Formula & Symmetry & Method & Remark & Result \\
\hline
Sc2AgAl & P4/mmm & DFT (PBEsol) & - & ΔE$_f$ -0.39 eV/atom \\
Ba$_2$GaVO$_6$ & No. 225 & r2SCAN meta-GGA & doubtful & reciprocal of the direction-averaged inverse hole effective mass 1.379 mₑ \\